First-principles data

Crystal	System	Method	Remark	Core-level W 4f7/2 binding energy (from the Fermi level, calibrated to one measured line) [eV]	Core-level W 4f7/2 binding-energy shift (relative to the substrate's own line) [eV]	Initial-state part of the W 4f7/2 shift (relative to the substrate's own line) [eV]	Final-state (screening) part of the W 4f7/2 shift (relative to the substrate's own line) [eV]
bare W(110)	surface W atom (bonded to 10 W, and to 2 C and Ni of the adsorbate; level with the adsorbate-free surface's top heavy atom) beside the adsorbed product of the step Ni(CO)4 → Ni(CO)3* + CO*, coverage 0.88 per nm²	r2SCAN ΔSCF on r2SCAN+rVV10 geometries	its lab check passed, but had no case like this; the product may have lower forms	31.12	-0.27	-0.20	-0.07